Simulation summary

titanium nitride (TiN) (space group Fm-3m, #225), ordered Cr-for-Ti substitution (1 per 8 Ti sites), neutral Ti7CrN8 cell of symmetry Fm-3m, in tension along [100], other stresses relaxed by r²SCAN (remark: the structure may change to another form before the highest stress; the magnetic moment jumps along the path) → shortest Cr-N distance (among the unstrained crystal's neighbours, at the highest stress) 2.05 Å, longest Cr-N distance (among the unstrained crystal's neighbours, at the highest stress) 2.76 Å, shortest Ti-N distance (among the unstrained crystal's neighbours, at the highest stress) 2.05 Å, longest Ti-N distance (among the unstrained crystal's neighbours, at the highest stress) 2.53 Å